First-principles data

Crystal & Symmetry & Case & Theory & Remark & Tensile surface stress averaged over directions [N/m] \\
\hline
La$_{5}$Si$_{3}$ & I4/mcm, no. 140 & (112)-oriented surface, outermost layer a half-occupied layer of La, subsurface La & r2SCAN & - & 1.2 \\
Cu$_{2}$UGe$_{2}$ & I4/mmm, no. 139 & (103)-oriented surface, outermost layer Cu, subsurface Ge & r2SCAN & - & 0.8 \\
ScIr2Ga & P4/mmm & (111) surface, ending in ScIr2Ga over ScIr2Ga & r2SCAN & - & 3.7 \\
delafossite AgYbO$_{2}$ & - & (01-12)-oriented surface, outermost layer O, subsurface YbAg & r2SCAN & - & 0.1 \\
Mn$_{6}$ZrGe$_{6}$ & P6/mmm, no. 191 & (0001)-oriented surface, outermost layer a half-occupied layer of Ge, subsurface Ge & r2SCAN & - & 0.7 \\
hcp elemental thallium & - & (10-11)-oriented surface, outermost layer Tl, subsurface Tl & r2SCAN & - & 0.9 \\
rock-salt yttrium monoarsenide & - & (100)-oriented surface, outermost layer YAs, subsurface YAs & r2SCAN & - & 1.4 \\
GaY$_{6}$Te$_{5}$ & C2/m, no. 12 & (131)-oriented surface, outermost layer Y, subsurface Y$_{4}$GaTe$_{5}$ & r2SCAN+rVV10 & - & 1.3 \\
Ag2ZnI4 & Pmn21 & (110) surface, ending in I over AgI & r2SCAN+rVV10 & - & 0.1 \\
RbTbS2 & R-3m & (10-14) surface, ending in S over RbTb & r2SCAN+rVV10 & 4f levels left out & 0.6 \\
calcium magnesium silicide (CaMgSi) & Pnma, no. 62 & (001)-oriented surface, outermost layer Ca, subsurface Si & r2SCAN & - & 0.1 \\
ordered Mg$_{0.5}$Cd$_{0.5}$Te & I-42d, no. 122 & (110)-oriented surface, outermost layer MgCdTe$_{2}$, subsurface MgCdTe$_{2}$ & r2SCAN+rVV10 & - & 0.2 \\
Ru$_{3}$PuB$_{2}$ & P6/mmm, no. 191 & (0001)-oriented surface, outermost layer a half-occupied layer of PuB$_{2}$, subsurface 3 Ru & r2SCAN & - & 1.7 \\
RhFe$_{2}$Cr & I4/mmm, no. 139 & (112)-oriented surface, outermost layer RhFe2Cr, subsurface RhFe2Cr & r2SCAN & - & 1.5 \\
SnSbSe$_{3}$ & P2$_{1}$/m, no. 11 & (101)-oriented surface, outermost layer SnSe, subsurface Se & r2SCAN+rVV10 & - & -0.4 \\
CoSn & P6/mmm & (0001) surface, ending in half a plane of Sn over Co3Sn & r2SCAN & - & 1.9 \\
AuNb & Cmme, no. 67 & (110)-oriented surface, outermost layer a half-occupied layer of AuNb, subsurface AuNb & r2SCAN & - & 2.4 \\
MnTiSi$_{2}$ & Pbam, no. 55 & (010)-oriented surface, outermost layer a half-occupied layer of Mn, subsurface 2 Ti & r2SCAN & - & 1.2 \\
SnZrTe & P4/nmm, no. 129 & (101)-oriented surface, outermost layer Te, subsurface Sn & r2SCAN & - & 2.4 \\
Cu$_{2}$La$_{2}$P$_{3}$ & C2/m, no. 12 & (001)-oriented surface, outermost layer La, subsurface P & r2SCAN & - & 0.3 \\
zirconium chloride (ZrCl$_{4}$) & P2/c, no. 13 & (110)-oriented surface, outermost layer Cl, subsurface Cl & r2SCAN+rVV10 & - & 0.0 \\
Ag3FeV2O8 & C2/c & (100) surface, ending in AgO (out of AgVO2) over VO (out of AgVO2) and O & r2SCAN+U & - & 0.3 \\
SnAuNb$_{2}$ & I4/mmm, no. 139 & (101)-oriented surface, outermost layer a half-occupied layer of Sn, subsurface Nb & r2SCAN & - & 1.9 \\
2H-silver gallate & - & (21-30)-oriented surface, outermost layer AgO$_{2}$, subsurface 2 Ga & r2SCAN & - & 0.9 \\
Sm$_{2}$SCl$_{4}$ & C2/c, no. 15 & (311)-oriented surface, outermost layer a half-occupied layer of Cl, subsurface a half-occupied layer of Cl and SCl & r2SCAN & 4f levels left out & 0.3 \\
PdNi$_{7}$Si$_{8}$ & P-1, no. 2 & (-111)-oriented surface, outermost layer NiPdSi$_{2}$, subsurface 2 Ni & r2SCAN & - & 1.7 \\
La(H2PO2)3 & P-1 & (001) surface, ending in H2P over O & r2SCAN & - & 0.2 \\
ordered Zr$_{0.25}$Ti$_{0.75}$N & Pm-3m, no. 221 & (110)-oriented surface, outermost layer a half-occupied layer of Ti$_{2}$N$_{2}$, subsurface ZrTiN$_{2}$ & r2SCAN & - & 2.4 \\
HfTa5C4 & C2/m & (100) surface, ending in Ta2C over HfTaC2 & r2SCAN & - & 2.6 \\
Ti5NbPt2 & P-4m2 & (001) surface, ending in half a plane of Ti over Ti2Pt & r2SCAN & - & 2.6 \\
C$_{12}$H$_{12}$F$_{4}$O$_{8}$Zn & P-1, no. 2 & (110)-oriented surface, outermost layer H, subsurface H$_{3}$O$_{3}$ & r2SCAN+rVV10 & - & 0.1 \\
CeRh2P2 & P4/nmm & (001) surface, ending in half a plane of P over Rh & r2SCAN & - & 2.3 \\